Within HSE06 hybrid DFT, substitutional Mo on the Pb site (Mo_Pb) in TiZrPb2O6 (R3m, No. 160) (Wyckoff site 3a, coordination number 9 with O ligands, mean distance 2.77 Å, each chemical potential equal to the energy per atom of the pure element) (remark: a lower state may be missing; a hybrid suits this metal reservoir poorly; not checked against measurements) is found to have a formation energy at the VBM for charge state -2 of 7.99 eV and a formation energy at the VBM for charge state -4 of 14.84 eV.